First-principles data

[B3LYP-D4/C-PCM] third transition state in the aqueous oxidation of the Si-Si bond of SiH(OH)-Si on an edge of a ten-atom cage cut from silicon and capped with H, as on a (100) face (a cluster model of silicon) by H2O2, 3 further explicit waters, etchant at 1 mol/L, multistep oxidation; at this point: Si-O forms, Si-Si breaks, O-O breaks and 3 H transfers: length of the Si–Si bond to the leaving group = 2.492 Å, unsigned wavenumber of the imaginary mode = 348 cm⁻¹
[r2SCAN-D4//ωB97X-D3(BJ)] gaseous CoCp, name: (cyclopentadienyl)cobalt: IE_v = 6.69 eV, adiabatic ionization energy = 6.72 eV